Computed values

Q: What does rev-vdW-DF2 give for the band of the symmetric C-H stretch of CH3 bonded to Si (3 modes per cell) at the reacting site before the step SiMe3* → SiMe2* + Me* (earlier: SiMe3(NMe2) dissociates at its bond to NMe2) on bare Al(111) (1.1 nm² cell) (remark: not checked against measurements)?
A: The out-of-plane IR intensity per cell is 16 km/mol.

Q: What does rev-vdW-DF2 give for the band of the Hf-O stretch of O bonded to C and Hf (the lower in wavenumber of 2 such; one mode per cell) at the reacting site after the step O-H* + Hf(OEt)4 → O-Hf(OEt)3* + EtOH on low-cristobalite SiO₂(101) (single-silanol coverage: 4.9 nm⁻²) (simulation cell of 1.6 nm²) (remark: not checked against measurements; the product may have lower forms)?
A: The out-of-plane IR intensity per cell is 10 km/mol.